Simulation summary

Within transition-state theory on r2SCAN+rVV10, the reaction O-H* + Hf(NO3)4 → O-Hf(NO3)3* + HNO3 at a full inhibitor layer of (dimethylamino)trimethylsilane (bound by SiMe3(NMe2) + H* → SiC3H9* + C2H7N; 2.5 per nm²), less one molecule per cell, on amorphous HfO$_2$ surface with an OH density of 6.7 nm⁻² (surface cell area 1.19 nm², p = 10 Pa) (remark: not checked against measurements; from a constrained structure, not a true saddle; one patch of a glass that a learned potential made; the true top may be higher; with estimated vibrations) is found to have an Arrhenius activation energy for reaction from the adsorbed state (250 °C) of 1.40 eV, a log₁₀ of the Arrhenius prefactor for the surface reaction starting from the adsorbed state, in s⁻¹, at 250 °C of 13.9, a base-10 logarithm of the unimolecular rate constant from the adsorbed state in s⁻¹ at 250 °C of 0.4 and a base-10 logarithm of the reactive sticking coefficient, 250 °C of -0.2. Within transition-state theory on ωB97M-V//r2SCAN+rVV10, bis(1-dimethylamino-2-propoxo)copper adsorbed on amorphous SiO$_2$ surface with an OH density of 4.1 nm⁻² (slab cell with a surface area of 1.45 nm²) (remark: not checked against measurements; one patch of a glass that a learned potential made; the slab has a lower form) is found to have an Arrhenius activation energy for molecular desorption (250 °C) of 1.98 eV, a log10 of the first-order rate constant for molecular desorption in s⁻¹ at 150 °C of -3.6, a log10 of the first-order rate constant for molecular desorption in s⁻¹ at 250 °C of 1.0, a log10 of the first-order rate constant for molecular desorption in s⁻¹ at 350 °C of 4.0 and a log10 of the first-order rate constant for molecular desorption in s⁻¹ at 450 °C of 6.2. The reaction [Cl]* + Hf(NMe2)4 → NMe2* + [Cl]Hf(NMe2)3 (Hf(NMe2)4 = tetrakis(dimethylamido)hafnium) at a full inhibitor layer of dichlorodimethylsilane (bound by SiMe2Cl2 → SiC2H6* + 2 Cl*; 2.0 per nm²) on W(110) (clean surface) (surface cell area 1.48 nm², p = 10 Pa) was studied in transition-state theory on rev-vdW-DF2//r2SCAN+rVV10 (remark: not checked against measurements; from a constrained structure, not a true saddle; with estimated vibrations), where its base-10 logarithm of the unimolecular rate constant from the adsorbed state in s⁻¹ at 250 °C equals 0.9. Within r2SCAN+rVV10, the reaction N-H* + HfCp(NMe2)3 → N-Hf(C5H5)(NMe2)2* + HNMe2 (HfCp(NMe2)3 = (cyclopentadienyl)tris(dimethylamido)hafnium) on TiN(111) capped with a complete NH layer in place of the next N layer (slab cell with a surface area of 0.93 nm²) (remark: crowded by its periodic images; the saddle covers only part of the step) is found to have a d$_{TS}$(H–N) of the bond formed in the reaction of 1.04 Å, a d$_{TS}$(Hf–N) of the bond formed in the reaction of 2.56 Å, a N–H separation at the saddle point for the bond that breaks of 2.36 Å, a Hf–N separation at the saddle point for the bond that breaks of 2.32 Å, a lower bound for the imaginary normal-mode frequency of the first-order saddle point of 73 cm^-1 and a zero-point energy correction to the transition-state energy relative to the separated reactants of 0.18 eV. HfCl4 adsorbed on a full inhibitor layer of 1,3-diisopropylimidazol-2-ylidene (bound by IiPr → C9H15N2* + ½ H2; 1.9 per nm²) on Ru(0001) (clean surface) (slab cell with a surface area of 1.57 nm²) was studied in optB88-vdW//r2SCAN+rVV10 (remark: not checked against measurements), where its non-dissociative adsorption energy (negative if bound) equals -0.61 eV.